Calculated properties

According to r2SCAN, K2PdH2F8 (P21/c) has an a-axis hole effective mass of 4.2 m0.